Computed values

Crystal; Space group; Theory; Remark; Formation energy [eV/atom]
RuNi2Ge; Fm-3m; PBE; -; 0.09
IrLaO4Rb; I4mm, No. 107; PBE; -; -1.73
Ta3Cr2Ga6; Pmmn; PBE; -; -0.11
In3O4Br; P4/mmm; MACE-MPA-0 (machine-learned potential); -; -1.34
AlBN2; P-6m2; PET-OMAD-S (machine-learned potential); doubtful: it includes the strain energy of another functional's geometry; -0.45
Na3BiNi2O6; C2/m; PBE+U; -; -1.60
TaTi2Se6; C2/m; LDA; doubtful: it includes the strain energy of another functional's geometry; -1.02
Li2MoO6Zr; R-3, No. 148; LDA; -; -2.82
H4MnNa; Cmmm, No. 65; PW91; doubtful: it includes the strain energy of another functional's geometry; -0.02
Eu2In16Ni7; Cmmm, No. 65; PBE+U; -; -0.19
Ba2NbO6Ru; P4/mmm, No. 123; PBEsol; doubtful: it includes the strain energy of another functional's geometry; -2.46
Zn2Cd2HgSe5; P3m1; PET-MAD-S 1.6 (machine-learned potential); -; -0.68
MgCd2ZnS4; Cm; r2SCAN; -; -1.04
AuPdSn8; C222, No. 21; SevenNet-0 (machine-learned potential); -; -0.18
AlIn2O6Sc; P4/mmm, No. 123; SevenNet-l3i5 (machine-learned potential); -; -1.79
B8OsRh3; Amm2, No. 38; LDA; -; -0.15
IrPS; Pmn21; PBEsol; doubtful: it includes the strain energy of another functional's geometry; -0.79
CdZn2STe2; Cm; r2SCAN; -; -0.64
GeSiV; Fdd2, No. 43; SevenNet-l3i5 (machine-learned potential); -; -0.30
CGe2O6; C222, No. 21; r2SCAN+rVV10; -; -1.38
CoGe3Pt3Si; Pm, No. 6; revTPSS; doubtful: it includes the strain energy of another functional's geometry; -0.52
Ge7Sn3; Cm, No. 8; rev-vdW-DF2; doubtful: it includes the strain energy of another functional's geometry; 0.05
K2TeCl3I3; R3m; LDA; doubtful: it includes the strain energy of another functional's geometry; -1.42
B4Lu; P4/mbm, No. 127; PBE; doubtful: it includes the strain energy of another functional's geometry; -0.54